Within DFT-PBEsol, SrHfMoO6 (F-43m) is found to have a calculated smallest valence-to-conduction band gap at the same k-point of 1.357 eV.
Within DFT-PBEsol, In2Ga4ScAlSe12 (P1) ((010) plane strained biaxially by -0.75%) is found to have a calculated Eg of 0.63 eV.
Within r2SCAN+D4, Cd3Zn5S8 (P3m1) is found to have a conduction-band effective mass of 0.21 m₀.
NbMo4 (I4/mmm) was studied in DFT (LDA), where its calculated Eg equals 0.00 eV.
ZnAg3 (Cmmm) was studied in DFT (LDA), where its lowest optical-branch frequency at the BZ center (negative for an imaginary mode) equals 39.00 cm-1.
Within DFT (LDA), YRu2Si2 (I4/mmm) (pressurized to 4 GPa) is found to have a D(E) averaged from about 0.2 eV below to about 0.2 eV above EF of 0.504 states/eV per atom.
Within DFT (r2SCAN), copper (Cu) is found to have a D(E) averaged from about 0.2 eV below to about 0.2 eV above EF of 0.285 states/eV per atom and an average band velocity magnitude at EF of 11.49 10⁵ m/s.
rock-salt ZrN (Fm-3m) was studied in PET-OMat-S (machine-learned potential), where its aggregate compressional wave velocity VP equals 7.554 km/s, its transverse elastic wave velocity in the polycrystal equals 4.234 km/s and its ΘD (elastic) equals 610.6 K. Experimentally, it has a Debye temperature of 515 K (calorimetric).
NbW3Si8 (Cmmm) (uniaxial [010] strain of +2%) was studied in MACE-MPA-0 (machine-learned potential), where its elastic strain energy equals 9.393 meV atom⁻¹ and its applied uniaxial stress (σ > 0 for tension) equals 10.81 GPa.
MgZnO2 (Cm) was studied in DFT-PBE, where its ΔEf equals -2.02 eV per atom.
Within revPBE+D3(BJ), cubic lanthanum aluminum oxide (Pm-3m) ((001) plane strained biaxially by -2%) (remark: without LO-TO splitting) is found to have a highest Γ-point phonon frequency of 751 cm-1.
Within PET-OMAD-S (machine-learned potential), Ge2HfN4 (Pm) ((010) plane strained biaxially by +3%) is found to have an elastic strain energy of 23.00 meV atom⁻¹ and a mean biaxial stress (tension positive) of 8.798 GPa.
Within revPBE+D3(BJ), lithium gallium disulfide (LiGaS2) (R3m) is found to have a reciprocal of the direction-averaged inverse hole effective mass of 0.775 m₀.
Within PET-MAD-S 1.6 (machine-learned potential), In2GaP3 (I-4m2) ((110)-plane biaxial strain: -3%, cell clamped out of plane) is found to have an elastic strain energy of 21.93 meV atom⁻¹ and a mean biaxial stress (tension positive) of -5.298 GPa.
Within DFT-PBE, RuCu (P-6m2) is found to have a D(E) averaged from about 0.2 eV below to about 0.2 eV above EF of 1.233 states/eV per atom and an average band velocity magnitude at EF of 3.689 10⁵ m/s.
Within DFT-PBEsol, CoRu2 (P-3m1) is found to have a calculated Eg of 0.00 eV.